formula, case, method, remark, "O 1s binding energy shift in the initial-state approximation, relative to the O mean in the pristine film [eV]", initial-state O 1s core-level shift (CLS) from the same atom's binding energy in the pristine structure [eV]
amorphous InGaZnO4 quenched at 270 K/ps, "O atom (bonded to 2 In and 2 Zn; 3.13 Å from the defect) at interstitial H (charge +1; as a hydroxyl; nearest metals Zn at 2.4 Å, Zn at 2.6 Å, In at 2.7 Å, Ga at 3.0 Å and In at 3.0 Å)", DFT-r2SCAN, "not checked against measurements; a learned potential made the glass; includes a lasting rearrangement of the glass; without the cell's charged background, about 0.2 eV higher per unit of positive charge; with the core hole its sign may differ", 0.21, 0.30
amorphous In-Ga-Zn oxide (In:Ga:Zn = 5:1:3), "O atom (of a hydroxyl; neighbours Ga at 1.89 Å (which has 4 O), In at 2.16 Å (6 O); H at 1.010 Å; 1.01 Å from the defect) at interstitial H (charge -1; as a hydroxyl; nearest metals Ga at 2.4 Å, Ga at 2.5 Å, In at 2.6 Å, Zn at 3.0 Å and In at 3.1 Å)", DFT-r2SCAN, "not checked against measurements; a learned potential made the glass; it may ionize in a larger cell; metals trap two of the electrons, and in HSE06 such forms are almost never as stable as charge +1; includes a lasting rearrangement of the glass; without the cell's charged background, about 0.2 eV higher per unit of positive charge; with the core hole its sign may differ", 1.00, 1.05